Simulation summary

- tetragonal V3Al intermetallic (P4/mmm, No. 123), (1 1 0) facet, 8.6 Å film: DFT-r2SCAN mean distance to the nearest neighbour 2.503 Å, distance between the film's outermost nuclei 6.773 Å, shortest distance between two atoms 2.406 Å